[GGA-PBEsol] ZrTaSiGe (Pmm2): electronic DOS in a window of about ±0.2 eV centered on the Fermi energy = 0.433 states/eV per atom
[GGA-PBEsol] MgZrRuZn (F-43m, no. 216): electronic DOS in a window of about ±0.2 eV centered on the Fermi energy = 0.673 states/eV per atom, mean Fermi speed = 4.155 10⁵ m/s